Computed values

Crystal & Theory & Remark & Result \\
\hline
melt-quenched amorphous SiSbTeS (atomic ratio Si:Sb:Te:S = 16:12:49:23) & r2SCAN+rVV10 & a learned potential made the glass; this method failed its lab check; its conductivities tend to be low & Allen-Feldman thermal conductivity at 600 K 0.119 W/(m·K) \\
amorphous Si94P6 oxide & r2SCAN+rVV10 & a learned potential made the glass; this method failed its lab check; its conductivities tend to be low & Allen-Feldman thermal conductivity at 100 K 0.442 W/(m·K); Allen-Feldman thermal conductivity at 150 K 0.617 W/(m·K); Allen-Feldman thermal conductivity at 200 K 0.739 W/(m·K); Allen-Feldman thermal conductivity at 250 K 0.829 W/(m·K); Allen-Feldman thermal conductivity at 400 K 0.990 W/(m·K); Allen-Feldman thermal conductivity at 500 K 1.05 W/(m·K) \\
amorphous Ta68Al16Zr16 oxide & r2SCAN+rVV10 & a learned potential made the glass; this method failed its lab check; its conductivities tend to be low & Allen-Feldman thermal conductivity at 600 K 0.904 W/(m·K) \\
melt-quenched amorphous La–Si–Al–O (20.2 at.% La, 9.9 at.% Si, 8 at.% Al and 62 at.% O) & r2SCAN+rVV10 & a learned potential made the glass; this method failed its lab check; its conductivities tend to be low & Allen-Feldman thermal conductivity at 100 K 0.376 W/(m·K); Allen-Feldman thermal conductivity at 150 K 0.500 W/(m·K); Allen-Feldman thermal conductivity at 200 K 0.583 W/(m·K); Allen-Feldman thermal conductivity at 250 K 0.639 W/(m·K); Allen-Feldman thermal conductivity at 400 K 0.729 W/(m·K); Allen-Feldman thermal conductivity at 500 K 0.757 W/(m·K) \\
amorphous Si43La24Nb19Al14 oxide & r2SCAN+rVV10 & a learned potential made the glass; this method failed its lab check; its conductivities tend to be low & Allen-Feldman thermal conductivity at 600 K 0.810 W/(m·K) \\
melt-quenched amorphous Bi–W–Nb–Ta–O (19.3 at.% Bi, 6 at.% W, 4 at.% Nb, 4 at.% Ta and 66.8 at.% O) & r2SCAN+rVV10 & a learned potential made the glass; this method failed its lab check; its conductivities tend to be low & Allen-Feldman thermal conductivity at 100 K 0.276 W/(m·K); Allen-Feldman thermal conductivity at 150 K 0.362 W/(m·K); Allen-Feldman thermal conductivity at 200 K 0.425 W/(m·K); Allen-Feldman thermal conductivity at 250 K 0.471 W/(m·K); Allen-Feldman thermal conductivity at 400 K 0.547 W/(m·K); Allen-Feldman thermal conductivity at 500 K 0.571 W/(m·K) \\
amorphous Sn38In36Ga26 oxide & r2SCAN+rVV10 & a learned potential made the glass; this method failed its lab check; its conductivities tend to be low & Allen-Feldman thermal conductivity at 600 K 0.904 W/(m·K) \\
melt-quenched amorphous Zr–Y–Ta–O (20.4 at.% Zr, 10.7 at.% Y, 3.5 at.% Ta and 65.5 at.% O) & r2SCAN+rVV10 & a learned potential made the glass; this method failed its lab check; its conductivities tend to be low & Allen-Feldman thermal conductivity at 600 K 1.12 W/(m·K) \\
melt-quenched amorphous B$_{2}$C$_{3}$ (density 2.356 g/cm³) & r2SCAN+rVV10 & a learned potential made the glass; this method failed its lab check; its conductivities tend to be low & Allen-Feldman thermal conductivity at 600 K 2.51 W/(m·K) \\
melt-quenched amorphous GeTeSeS (atomic ratio Ge:Te:Se:S = 16:42:29:13) & r2SCAN+rVV10 & a learned potential made the glass; this method failed its lab check; its conductivities tend to be low & Allen-Feldman thermal conductivity at 100 K 0.117 W/(m·K); Allen-Feldman thermal conductivity at 150 K 0.121 W/(m·K); Allen-Feldman thermal conductivity at 200 K 0.123 W/(m·K); Allen-Feldman thermal conductivity at 250 K 0.124 W/(m·K); Allen-Feldman thermal conductivity at 400 K 0.125 W/(m·K); Allen-Feldman thermal conductivity at 500 K 0.125 W/(m·K) \\
melt-quenched amorphous Al–Hf–Si–O–N (21.9 at.% Al, 9.5 at.% Hf, 8.4 at.% Si, 43.4 at.% O and 16.9 at.% N) & r2SCAN+rVV10 & a learned potential made the glass; this method failed its lab check; its conductivities tend to be low & Allen-Feldman thermal conductivity at 100 K 0.370 W/(m·K); Allen-Feldman thermal conductivity at 150 K 0.566 W/(m·K); Allen-Feldman thermal conductivity at 200 K 0.719 W/(m·K); Allen-Feldman thermal conductivity at 250 K 0.834 W/(m·K); Allen-Feldman thermal conductivity at 400 K 1.03 W/(m·K); Allen-Feldman thermal conductivity at 500 K 1.10 W/(m·K) \\
melt-quenched amorphous As$_{2}$TeSe$_{2}$ & r2SCAN+rVV10 & a learned potential made the glass; this method failed its lab check; its conductivities tend to be low & Allen-Feldman thermal conductivity at 100 K 0.128 W/(m·K); Allen-Feldman thermal conductivity at 150 K 0.135 W/(m·K); Allen-Feldman thermal conductivity at 200 K 0.138 W/(m·K); Allen-Feldman thermal conductivity at 250 K 0.139 W/(m·K); Allen-Feldman thermal conductivity at 400 K 0.140 W/(m·K); Allen-Feldman thermal conductivity at 500 K 0.141 W/(m·K) \\
amorphous Si89Ca11 oxide & r2SCAN+rVV10 & a learned potential made the glass; this method failed its lab check; its conductivities tend to be low & Allen-Feldman thermal conductivity at 600 K 1.11 W/(m·K) \\
melt-quenched amorphous Hf–Si–Al–O–N (21.5 at.% Hf, 13.3 at.% Si, 4.3 at.% Al, 30.4 at.% O and 30.4 at.% N) & r2SCAN+rVV10 & a learned potential made the glass; this method failed its lab check; its conductivities tend to be low & Allen-Feldman thermal conductivity at 100 K 0.320 W/(m·K); Allen-Feldman thermal conductivity at 150 K 0.451 W/(m·K); Allen-Feldman thermal conductivity at 200 K 0.557 W/(m·K); Allen-Feldman thermal conductivity at 250 K 0.639 W/(m·K); Allen-Feldman thermal conductivity at 400 K 0.787 W/(m·K); Allen-Feldman thermal conductivity at 500 K 0.837 W/(m·K) \\
amorphous In40Zn40Ga10Sn10 oxide & r2SCAN+rVV10 & a learned potential made the glass; this method failed its lab check; its conductivities tend to be low & Allen-Feldman thermal conductivity at 100 K 0.456 W/(m·K); Allen-Feldman thermal conductivity at 150 K 0.594 W/(m·K); Allen-Feldman thermal conductivity at 200 K 0.687 W/(m·K); Allen-Feldman thermal conductivity at 250 K 0.750 W/(m·K); Allen-Feldman thermal conductivity at 400 K 0.844 W/(m·K); Allen-Feldman thermal conductivity at 500 K 0.872 W/(m·K) \\
melt-quenched amorphous SiNO (atomic ratio Si:N:O = 78:17:5, density 2.291 g/cm³) & r2SCAN+rVV10 & a learned potential made the glass; this method failed its lab check; its conductivities tend to be low & Allen-Feldman thermal conductivity at 100 K 0.417 W/(m·K); Allen-Feldman thermal conductivity at 150 K 0.565 W/(m·K); Allen-Feldman thermal conductivity at 200 K 0.651 W/(m·K); Allen-Feldman thermal conductivity at 250 K 0.703 W/(m·K); Allen-Feldman thermal conductivity at 400 K 0.772 W/(m·K); Allen-Feldman thermal conductivity at 500 K 0.791 W/(m·K) \\
melt-quenched amorphous SbSe (atomic ratio Sb:Se = 24:76) & r2SCAN+rVV10 & a learned potential made the glass; this method failed its lab check; its conductivities tend to be low & Allen-Feldman thermal conductivity at 100 K 0.132 W/(m·K); Allen-Feldman thermal conductivity at 150 K 0.138 W/(m·K); Allen-Feldman thermal conductivity at 200 K 0.140 W/(m·K); Allen-Feldman thermal conductivity at 250 K 0.142 W/(m·K); Allen-Feldman thermal conductivity at 400 K 0.143 W/(m·K); Allen-Feldman thermal conductivity at 500 K 0.143 W/(m·K) \\
melt-quenched amorphous Zr–Si–Sr–O (20.9 at.% Zr, 9.4 at.% Si, 4.5 at.% Sr and 65.2 at.% O) & r2SCAN+rVV10 & a learned potential made the glass; this method failed its lab check; its conductivities tend to be low & Allen-Feldman thermal conductivity at 100 K 0.423 W/(m·K); Allen-Feldman thermal conductivity at 150 K 0.579 W/(m·K); Allen-Feldman thermal conductivity at 200 K 0.687 W/(m·K); Allen-Feldman thermal conductivity at 250 K 0.763 W/(m·K); Allen-Feldman thermal conductivity at 400 K 0.887 W/(m·K); Allen-Feldman thermal conductivity at 500 K 0.928 W/(m·K) \\
melt-quenched amorphous Al–Hf–O (20.2 at.% Al, 16.5 at.% Hf and 63.3 at.% O) & r2SCAN+rVV10 & a learned potential made the glass; this method failed its lab check; its conductivities tend to be low & Allen-Feldman thermal conductivity at 600 K 1.13 W/(m·K) \\
melt-quenched amorphous SiAsSe (atomic ratio Si:As:Se = 45:25:30) & r2SCAN+rVV10 & a learned potential made the glass; this method failed its lab check; its conductivities tend to be low & Allen-Feldman thermal conductivity at 600 K 0.227 W/(m·K) \\
melt-quenched amorphous Al–Ba–Sr–O–N (34.6 at.% Al, 5.5 at.% Ba, 5.5 at.% Sr, 37.6 at.% O and 16.9 at.% N) & r2SCAN+rVV10 & a learned potential made the glass; this method failed its lab check; its conductivities tend to be low & Allen-Feldman thermal conductivity at 600 K 1.06 W/(m·K) \\
amorphous Sn36In35Zr17Zn12 oxide & r2SCAN+rVV10 & a learned potential made the glass; this method failed its lab check; its conductivities tend to be low & Allen-Feldman thermal conductivity at 600 K 0.953 W/(m·K) \\
amorphous Ge9Se75S16 & r2SCAN+rVV10 & a learned potential made the glass; this method failed its lab check; its conductivities tend to be low & Allen-Feldman thermal conductivity at 100 K 0.120 W/(m·K); Allen-Feldman thermal conductivity at 150 K 0.125 W/(m·K); Allen-Feldman thermal conductivity at 200 K 0.127 W/(m·K); Allen-Feldman thermal conductivity at 250 K 0.128 W/(m·K); Allen-Feldman thermal conductivity at 400 K 0.130 W/(m·K); Allen-Feldman thermal conductivity at 500 K 0.130 W/(m·K) \\
amorphous Si40Ge28W24Ti8 oxide & r2SCAN+rVV10 & a learned potential made the glass; this method failed its lab check; its conductivities tend to be low & Allen-Feldman thermal conductivity at 100 K 0.311 W/(m·K); Allen-Feldman thermal conductivity at 150 K 0.399 W/(m·K); Allen-Feldman thermal conductivity at 200 K 0.456 W/(m·K); Allen-Feldman thermal conductivity at 250 K 0.496 W/(m·K); Allen-Feldman thermal conductivity at 400 K 0.570 W/(m·K); Allen-Feldman thermal conductivity at 500 K 0.597 W/(m·K) \\